HSE06 run on Hf2PtNi3Al2 in P3m1 finished: calculated band gap E_g = 0.00 eV
DD-RSH-CAM run on rhombohedral C4Cl3CoO4Ge in #146 finished: calculated band gap E_g = 7.34 eV